{"compound": "LaMg8Al4", "space_group": "I4/mmm", "method": "DFT-r2SCAN", "formation energy [eV per atom]": -0.1}
{"compound": "SrZr8Nb7C16", "space_group": "P-1, no. 2", "method": "DFT-r2SCAN", "formation energy [eV per atom]": -0.7}
{"compound": "ScPd5Ge", "space_group": "P4/mmm, no. 123", "method": "DFT-r2SCAN", "formation energy [eV per atom]": -0.8}
{"compound": "CoCd4In7Sn4As16", "space_group": "I-4, no. 82", "method": "r2SCAN+rVV10", "formation energy [eV per atom]": -0.2}